First-principles data

Within ωB97X-D3(BJ), gaseous Zr(OC6H5)(N(CH3)2)3 is found to have a dipole moment of 1.96 D.